1. reaction ScCp2Cl* → Sc(cyclo[CCHCHCHCH])CpCl* + H* on Al/Sc-terminated Al3Sc(111) precovered with 15.3 Al per nm², 2.03 nm² surface supercell: harmonic transition-state theory on rev-vdW-DF2 (remark: this method missed its lab check on clean surfaces' barriers; the surface itself rearranges; may be too fast, as any rise to the separated fragments isn't counted) log10 of the reactive sticking coefficient at 300 °C -1.7
2. dissociation of adsorbed CH3CH(CH3)OH into CH3CH(CH2)OH* and H* on Ru(0001) bearing 1.3 hexafluoroacetylacetonate per nm², 1.59 nm² cell, hfac: hexafluoroacetylacetonate: harmonic transition-state theory on optB88-vdW//rev-vdW-DF2 (remark: the same calculation in rev-vdW-DF2 missed its lab check on clean surfaces' barriers; any barrier to entering the layer is left out; may be too fast, as any rise to the separated fragments isn't counted) log10 of the probability of reaction per impinging gas molecule at 300 °C, provided the layer does not block it 0.0
3. SiH3N(CH3)2* → SiH2N(CH3)2* + H* on Ni/Si-terminated NiSi(111) with 2.6 preadsorbed PF3 per nm², 1.16 nm² surface supercell: harmonic transition-state theory on optB88-vdW//rev-vdW-DF2 (remark: the same calculation in rev-vdW-DF2 missed its lab check on clean surfaces' barriers; the saddle has no imaginary mode on a rigid slab; the layer rearranges into a higher form than its reference, and a lower one may exist; may be too fast, as any rise to the separated fragments isn't counted) log10 of the probability of reaction per impinging gas molecule at 300 °C, provided the layer does not block it -0.6
4. reaction AlH2(EtCp)* → AlH(EtCp)* + H* on Al-terminated NiAl(100): harmonic transition-state theory on RPBE//rev-vdW-DF2 log10 of the reactive sticking coefficient at 300 °C 0.0
5. reaction Al(C2H5)2(EtCp)* → Al(C2H5)(EtCp)* + C2H5* on Al-terminated Ni2Al3(10-11): harmonic transition-state theory on RPBE//rev-vdW-DF2 log10 of the reactive sticking coefficient at 300 °C -9.7
6. SiCl4* ⟶ SiCl3* + Cl* on a 8.7 nm⁻² Cl-precovered, Si-terminated NiSi2(111) surface, 1.15 nm² surface supercell: harmonic transition-state theory on r2SCAN+rVV10//rev-vdW-DF2 (remark: the same calculation in rev-vdW-DF2 missed its lab check on clean surfaces' barriers; the barrier may be too high, as the path starts above the reactants' lowest state; the surface itself rearranges; the layer rearranges into a higher form than its reference, and a lower one may exist; the barrier may be too low, as DFT didn't follow the whole path; may be too fast, as any rise to the separated fragments isn't counted) log10 of the probability of reaction per impinging gas molecule at 300 °C, provided the layer does not block it -29.4
7. the reaction Rh(EtCp)(cod)* → Rh(cod)* + (EtCp)* on Rh(211) precovered with 11.2 H per nm², 1.78 nm² cell, cod: 1,5-cyclooctadiene: harmonic transition-state theory on r2SCAN+rVV10//rev-vdW-DF2 (remark: the same calculation in rev-vdW-DF2 missed its lab check on clean surfaces' barriers; the slab's lower magnetic state isn't used; may be too fast, as any rise to the separated fragments isn't counted) log10 of the probability of reaction per impinging gas molecule at 300 °C, provided the layer does not block it 0.0
8. the reaction MoH2Cp2* → MoHCp2* + H* on Si-terminated tetragonal MoSi2(112) precovered with 4.8 CH3 per nm², 1.65 nm² cell: harmonic transition-state theory on RPBE//rev-vdW-DF2 (remark: the surface itself rearranges; the layer rearranges into a higher form than its reference, and a lower one may exist; may be too fast, as any rise to the separated fragments isn't counted) log10 of the probability of reaction per impinging gas molecule at 300 °C, provided the layer does not block it -30.4
9. HCOOH* → COOH* + H* on Ir(111) already carrying 3.9 × 10¹⁴ CO/cm², 1.03 nm² surface supercell: harmonic transition-state theory on rev-vdW-DF2 (remark: this method missed its lab check on clean surfaces' barriers; any barrier to entering the layer is left out) log10 of the probability of reaction per impinging gas molecule at 300 °C, provided the layer does not block it -5.0
10. the reaction MoCp2Cl2* → MoCpCl2* + (Cp)* on Mo(110) precovered with 11.4 H per nm², 1.75 nm² cell: harmonic transition-state theory on optB88-vdW//rev-vdW-DF2 (remark: the same calculation in rev-vdW-DF2 missed its lab check on clean surfaces' barriers; any barrier to entering the layer is left out; DFT didn't follow the whole path; may be too fast, as any rise to the separated fragments isn't counted) log10 of the probability of reaction per impinging gas molecule at 300 °C, provided the layer does not block it 0.0
11. Al(CH3)3* dissociation to Al(CH3)2* and CH3* on the Al-terminated Al3Ta(110) surface at a precoverage of 8.6 Cl nm⁻², 1.4 nm² surface supercell: harmonic transition-state theory on rev-vdW-DF2 (remark: this method missed its lab check on clean surfaces' barriers; the layer has a lower arrangement that the search missed; the surface itself rearranges; counts from the reactant's rearranged layer; the top may be too high, as its layer is in a higher form than the reactant's; may include a further rebuilding of the surface; any barrier to entering the layer is left out; only an estimate, as no saddle converged) log10 of the probability of reaction per impinging gas molecule at 300 °C, provided the layer does not block it -8.4
12. the reaction SiH2I2* → SiHI2* + H* on Si-terminated NbSi2(10-12) precovered with 7.8 CH3 per nm², 1.53 nm² cell: harmonic transition-state theory on r2SCAN+rVV10//rev-vdW-DF2 (remark: the same calculation in rev-vdW-DF2 missed its lab check on clean surfaces' barriers; the surface itself rearranges; the layer rearranges into a higher form than its reference, and a lower one may exist; may include a further rebuilding of the surface; any barrier to entering the layer is left out) log10 of the probability of reaction per impinging gas molecule at 300 °C, provided the layer does not block it -11.4
13. reaction Ru(dmbd)(CO)3* → Ru(CO)3* + dmbd* on Al-terminated RuAl(100) precovered with 1.2 dmbd per nm², 1.61 nm² cell, dmbd: 2,3-dimethylbutadiene: harmonic transition-state theory on RPBE//rev-vdW-DF2 (remark: any barrier to entering the layer is left out; may be too fast, as any rise to the separated fragments isn't counted) log10 of the probability of reaction per impinging gas molecule at 300 °C, provided the layer does not block it -12.6
14. the reaction Si3H8* → SiH3SiH2SiH2* + H* on Si-terminated tetragonal WSi2(112) precovered with 8.0 Cl per nm², 1.24 nm² cell: harmonic transition-state theory on rev-vdW-DF2 (remark: this method missed its lab check on clean surfaces' barriers; the layer has a lower arrangement that the search missed; the surface itself rearranges; counts from the reactant's rearranged layer; the top may be too high, as its layer is in a higher form than the reactant's; may include a further rebuilding of the surface; any barrier to entering the layer is left out) log10 of the probability of reaction per impinging gas molecule at 300 °C, provided the layer does not block it -8.1
15. reaction Rh(CH2CHCH2)(CO)2* → Rh(CH2CHCH2)(CO)* + CO* on Si-terminated MnP-type RhSi(011) (axes b < a < c) precovered with 3.8 CH2CHCH2 per nm², 1.58 nm² surface supercell: harmonic transition-state theory on rev-vdW-DF2 (remark: this method missed its lab check on clean surfaces' barriers; the layer has a lower arrangement that the search missed; the layer rearranges into a higher form than its reference, and a lower one may exist; any barrier to entering the layer is left out; may be too fast, as any rise to the separated fragments isn't counted) log10 of the probability of reaction per impinging gas molecule at 300 °C, provided the layer does not block it 0.0
16. reaction Ti(N(CH3)2)4* → Ti(N(CH3)2)3* + N(CH3)2* on Si-terminated C54-TiSi2(111) precovered with 7.7 CH3 per nm², 1.82 nm² surface supercell: harmonic transition-state theory on RPBE//rev-vdW-DF2 (remark: the barrier may be too high, as the path starts above the reactants' lowest state; the surface itself rearranges; the layer rearranges into a higher form than its reference, and a lower one may exist; may be too fast, as any rise to the separated fragments isn't counted) log10 of the probability of reaction per impinging gas molecule at 300 °C, provided the layer does not block it -45.8